insertion channel of the gas-phase SiF2 + SiH2Cl2 reaction leading to SiH2ClSiClF2
functional: r2SCAN-D4//ωB97X-D3(BJ)
enthalpy of reaction at 298 K: -148.8 kJ mol⁻¹

a-InGaZnO4 at a low density of 5.53 g/cm³, In atom (neighbours O at 2.10, 2.11, 2.12, 2.14 and 2.23 Å; nearest metal Ga at 2.94 Å; 2.54 Å from the defect) at an O vacancy (charge +1; the missing O was bonded to 2 In, 1 Ga and 1 Zn; nearest metals Ga at 1.7 Å, Zn at 2.0 Å, In at 2.5 Å, In at 2.9 Å and Ga at 3.2 Å)
functional: HSE06 on r2SCAN geometries
remark: not checked against measurements; a learned potential made the glass; this method's Ga and In couplings were 30 to 70% too small in two measured radicals; the isotropic part lacks core polarization; this form is never the stable one in HSE06
isotropic hyperfine constant A_iso of ¹¹⁵In: 122 MHz
principal value of A(¹¹⁵In) with the smallest magnitude: 112 MHz
principal hyperfine parameter Aii of ¹¹⁵In (second largest in magnitude): 113 MHz
largest-magnitude principal value of the ¹¹⁵In hyperfine tensor: 142 MHz

atomic N adsorbed on α-cristobalite SiO2(101) with 4.9 F per nm², 0.61 adsorbates per nm²
functional: r2SCAN+rVV10
remark: not checked against measurements; at best metastable, as a reacted form is lower in r2SCAN+rVV10; a bond of the surface opens
ΔE_ads (negative means binding): -0.20 eV
E(adsorbate/surface) − E(surface) − ½E(N2): 4.59 eV

gas-phase oxidative addition of SiH4 to RhCl(CO)2 to form RhH(SiH3)Cl(CO)2
functional: ωB97M-V//ωB97X-D3(BJ)
remark: this method missed its lab check on transition metals' reaction enthalpies
enthalpy of reaction at 298 K: -84.4 kJ mol⁻¹
molar Gibbs energy change on reaction at 100 °C and a pressure of 1 bar: -31.5 kJ mol⁻¹
molar Gibbs energy change on reaction at 200 °C and a pressure of 1 bar: -16.8 kJ mol⁻¹
molar Gibbs energy change on reaction at 300 °C and a pressure of 1 bar: -2.3 kJ mol⁻¹
molar Gibbs energy change on reaction at 400 °C and a pressure of 1 bar: 12.1 kJ mol⁻¹

elementary step CHCC* + * → CCC* + H* on Ru(10-15)
functional: optB88-vdW//rev-vdW-DF2
remark: the same calculation in rev-vdW-DF2 missed its lab check
activation energy from the adsorbed reactant: 1.29 eV

the gas-phase reaction SeCl(NHMe) → SeCl + NHMe
functional: ωB97M(2)//PBE0-D3(BJ)
remark: not checked against measurements
reaction enthalpy for bond cleavage at 298 K: 253.9 kJ mol⁻¹

monoclinic InPt (#12), structure optimized with r2SCAN, axes chosen so that a > c > b
functional: r2SCAN + Boltzmann transport with a constant relaxation time
remark: this method missed its lab check on Hall coefficients for a constant mean free path; so anisotropic that a polycrystal's value can lie far from the mean
orientation-averaged normal Hall coefficient at 295 K (low field, negative for n-type conduction): 1.67 ×10⁻¹⁰ m³/C

MeOH adsorbed on bare rutile SnO2(110), molecular adsorbate, areal density 0.78 nm⁻²
functional: RPBE-D3//r2SCAN+rVV10
remark: depends on the slab's thickness
ΔE_ads (negative means binding): -1.44 eV

reaction Rh(CH2CHCH2)(CO)2(g) + 1/2 NH3(g) → Rh(s) + 5/6 CH3CHCH2(g) + 1/2 HCN(g) + 2 CO(g) + 1/2 H2(g)
functional: optB88-vdW//rev-vdW-DF2
remark: this method missed its lab check, putting depositions too far uphill
electronic energy of reaction: 1.70 eV
Gibbs free energy of reaction at 200 °C and 1 bar partial pressure of each gas: -0.07 eV
Gibbs free energy of reaction at 300 °C and 1 bar partial pressure of each gas: -0.40 eV
Gibbs free energy of reaction at 400 °C and 1 bar partial pressure of each gas: -0.72 eV

freestanding ZnO thin film with (11-20) orientation and 10 cation layers derived from the wurtzite structure (P63mc), clean film held at -2% biaxial lattice strain
functional: r2SCAN+rVV10
remark: the same calculation in HSE06 missed its lab check; the k-mesh can miss a band edge
IP (bulk VBM, average of both sides): 6.17 eV

aqueous conversion of [Hf(SO4)(H2O)7]²⁺ (square antiprismatic, singlet, ligand bound by 1 sulfuryl O) to [Hf(SO4)(H2O)6]²⁺ (dodecahedral, singlet, ligand bound by 2 sulfuryl O), balanced by liquid water; ligand, in any protonation state: sulfate
functional: PBE0-D3(BJ)/SMD//B3LYP-D4 with no outer waters
remark: not checked against measurements
ΔG° at 25 °C: -11.0 kJ mol⁻¹

cubic gallium arsenide, Ga vacancy (VGa), charge state -1, S = 1, approximately C_3v symmetry
functional: PBEsol on HSE06 geometries
remark: probably depends on the cell's size
N↑ − N↓ summed over all As atoms: 1.65 electrons
N↑ − N↓ summed over all Ga atoms: 0.35 electrons

gaseous Hf(NH2)3(NMe2), name: triamido(dimethylamido)hafnium
functional: ωB97M-V//ωB97X-D3(BJ)
remark: not checked against measurements
vertical ionization energy: 8.01 eV
first adiabatic ionization energy: 7.21 eV

fluorine-doped phosphorene, fluorine on the phosphorus site, free-standing monolayer
functional: HSE
remark: not checked against measurements
formation energy when neutral (from F2 gas and black P): -1.53 eV
formation energy when neutral (with P from the monolayer itself and the rest from the elements): -1.52 eV

bare (100) face of TiN, butyltrihydroxysilane adsorbed, 1.16 nm² supercell, gas pressure 10 Pa
functional: transition-state theory on r2SCAN+rVV10
remark: not checked against measurements
log10 θeq of the intact molecule at 250 °C, neglecting reactions: 0.0

tetragonal zinc orthostannate (#91), In-on-Zn substitution (InZn), substitutional 4a site bonded to 6 O, mean bond length at the site 2.13 Å, chemical-potential limit that minimises the formation energy, μ_In − μ_In(elemental) = -0.42 eV, μ_Zn − μ_Zn(elemental) = -0.48 eV
functional: r2SCAN with HSE06 band edges + a hydrogenic model with r2SCAN's band mass
remark: not checked against measurements
E_form at the VBM (q = 0): 0.50 eV

NH2/NH-terminated amorphous Si3N4 (4.3 NH2/nm², 4.3 NH/nm²), bis(ethylcyclopentadienyl)ruthenium adsorbed on a full inhibitor layer of pivalic acid (bound by tBuCOOH + NH2* → C5H9O2* + NH3; 3.4 per nm²), surface cell area 1.16 nm²
functional: transition-state theory on rev-vdW-DF2//r2SCAN+rVV10
remark: not checked against measurements; one patch of a glass that a learned potential made; the slab has a lower form; with estimated vibrations
150 °C rate constant for desorption as the intact molecule, as log10(k/s⁻¹): 12.7

the gas-phase dissociative electron attachment e⁻ + OsOCl3 → OsCl3 + O⁻
functional: CCSD(T)//ωB97X-D3(BJ)
remark: not checked against measurements; some of this molecule's thresholds have a large triples correction
thermochemical threshold at 0 K: 3.76 eV

clean (110) facet of W, reaction Ta(NMe2)5 → Ta(NMe2)4* + NMe2* (Ta(NMe2)5 = pentakis(dimethylamido)tantalum) at a full inhibitor layer of acetylacetone (enol) (bound by Hacac → C5H7O2* + ½ H2; 2.7 per nm²), less one molecule per cell,, 1.48 nm² supercell, gas pressure 10 Pa
functional: transition-state theory on r2SCAN+rVV10
remark: not checked against measurements; a product has no bond to the surface, and might desorb; the product can fall back, so it assumes a further step that takes 1 s; with estimated vibrations
log10(r_net / s⁻¹) per site at 150 °C, competing reactions neglected: -9.4
log10(r_net / s⁻¹) per site at 250 °C, competing reactions neglected: -9.2
log10(r_net / s⁻¹) per site at 350 °C, competing reactions neglected: -10.4

elementary step PH2* → PH* + H* on the Ru/Si-terminated (110) surface of RuSi in the CsCl structure type
functional: r2SCAN+rVV10//rev-vdW-DF2
remark: not checked against measurements
reaction energy relative to isolated adsorbed species, without coadsorbate interactions: 0.27 eV

the aqueous cleavage of the Si-O bond of Si(OH)3-OSO2OH (a cluster model of SiO2 in sulfuric acid) by water (helped by H3PO4), 3 further explicit waters, etchant at 1 mol/L, associative path
functional: ωB97M-V/C-PCM//B3LYP-D4
remark: this method missed its lab check
Gibbs free energy barrier at 25 °C (largest rise from the reactants or any preceding minimum): 43.9 kJ mol⁻¹
per-bond log10 TST rate (rate in s⁻¹) for 1 M etchant at T = 25 °C: 5.1

parallel-stacked heterobilayer of SnS2 on GaS sliding from the AbbA BcA to the AbbA CaB configuration, stacking written from the bottom layer up, anion sites capitalized, lattice mismatch fully accommodated by strain
functional: r2SCAN+rVV10
remark: not checked against measurements
sliding barrier (out of AbbA BcA stacking): 15.30 meV per unit cell
sliding barrier per area (out of AbbA BcA stacking): 1.354 meV/Å²
sliding barrier (out of AbbA CaB stacking): 11.90 meV per unit cell

Ge dangling bond (Ge_3≡Ge•) with added H near the HfO2/Ge(001) interface, distance from interface 1 0.4 Å, within Ge, upper (001) face adjoining HfO2
functional: r²SCAN
remark: one site in one model; a lower structure may be missing; not checked against measurements
energy gain on capture of a free H atom (positive if bound) without change of the charge state 0: 2.82 eV
binding energy Eb with respect to a free H atom (EF at the Ge VBM, Eb > 0 if bound): 2.74 eV
Eb vs. free H atom (EF at Ge midgap, positive if bound): 2.61 eV
binding energy Eb with respect to a free H atom (EF at the Ge CBM, Eb > 0 if bound): 2.48 eV

Y-doped polar orthorhombic HfO2 (Pca2₁) with Y on 6.25% of cation sites and charge-compensating vacancies on 1.56% of O sites, (001)-oriented film, ε = -3% (biaxial), one Hf30Y2O63 special quasirandom structure, monodomain, x1 along the long cell axis, x3 along P referenced to fluorite
functional: r2SCAN+rVV10
remark: functionals disagree widely
clamped-ion piezoelectric constant e33: 0.64 C/m2
e33 (internal-strain contribution): -1.22 C/m2

a-Al2O3 (7.2 OH/nm²), reaction O-H* + Mo(MeCp)(CO)2(NO) → O-Mo(CO)2(NO)* + MeCpH (Mo(MeCp)(CO)2(NO) = dicarbonyl(methylcyclopentadienyl)(nitrosyl)molybdenum) at a full inhibitor layer of acetic acid (bound by AcOH + OH* → C2H3O2* + H2O; 5.4 per nm²), less one molecule per cell,, surface cell area 1.11 nm²
functional: optB88-vdW//r2SCAN+rVV10
remark: not checked against measurements; a higher saddle may lie on the way; an unconfirmed saddle; one patch of a glass that a learned potential made; the reference layer relaxed to a lower form; the slab has a lower form
transition-state energy referenced to the reactants at infinite separation: 1.75 eV
activation energy Ea referenced to the adsorbed state: 2.89 eV
ΔETS = ETS(with inhibitor) − ETS(without inhibitor), best site on each surface: 1.75 eV

orthorhombic nickel monosilicide (#62), freestanding nanowire (growth direction [001], diameter 0.47 nm), 8 atoms per unit cell, composition Ni4Si4
functional: r²SCAN
remark: this method missed its lab check on elements' work functions; magnetic here, unlike the bulk, perhaps spuriously
work function Φ: 4.67 eV

a-SiOC (9 at.% C, H-free, Si42C10O64 supercell), reaction Si-O + H2 → Si-H + H-O of one molecule with one Si-O bond, one typical bond, r = 1.61 Å, θ(Si–O–Si) = 129°, nearest neighbors of attacked Si: 4 O, of leaving O: 2 Si
functional: rev-vdW-DF2 on r2SCAN+rVV10 geometries
remark: barely checked against measurements; the glass is a bond-switching model; probably about 0.2 eV too low, to judge by coupled cluster on molecules; the attacked bond doesn't fully break
transition state energy ETS (referenced to the free gas and pristine glass): 2.58 eV
barrier to reaction from the molecule's energetically most favourable state beside the bond: 2.20 eV

WBr4⁻ formation by electron attachment to gas-phase WBr5 with loss of a neutral bromine atom
functional: PBE0-D3(BJ)//ωB97X-D3(BJ)
remark: not checked against measurements
thermochemical threshold at 0 K: -0.18 eV

Mo(C6H6)(CO)3* fragmentation step giving Mo(C6H6)(CO)2* + CO* on an Mo(110) slab
functional: RPBE//rev-vdW-DF2
remark: this method puts whole depositions too far uphill
reaction energy relative to isolated adsorbed species, without coadsorbate interactions: -0.39 eV

argutite (germanium dioxide), Y-on-Ge substitution (YGe), charge -1, atom: Ge with 6 O at 1.82 to 1.94 Å, 2.9 Å from the defect
functional: r²SCAN
net Bader charge on Ge in the ground state: 2.60 e
defect-induced change in the Bader charge on germanium: 0.02 e

palladinite (palladium oxide), DFT-r2SCAN optimised crystal structure
functional: LAK + Boltzmann transport with a constant mean free path
remark: the same calculation in r2SCAN missed its lab check; it has a gap, or nearly one, in some functional, so may be no metal; the mean Hall coefficient's sign depends on the scattering that is assumed
initial slope dρ_H/dB of the ordinary Hall resistivity for B ∥ a at 295 K (negative if electron-like): -8.65 ×10⁻¹⁰ m³/C
RH (ordinary, B → 0, B ∥ c, T = 295 K, negative if electron-like): 28.7 ×10⁻¹⁰ m³/C
orientation-averaged normal Hall coefficient at 295 K (low field, negative for n-type conduction): 3.81 ×10⁻¹⁰ m³/C

interstitial N at the coincidence interface of B20 CoSi(001) with bcc Ta(110), most stable interstitial site, one solute atom per 1.15 nm², matched at 6:15 surface cells, rotated by 1°, Ta strained by 2.7% and -3.2%
functional: r²SCAN
remark: not checked against measurements; an idealized interface, with no sites tried inside the Ta; the host has moments that may be an artifact; the interface was relaxed in a higher electronic state
segregation energy relative to an interstitial site in bulk CoSi (negative = favourable): -5.22 eV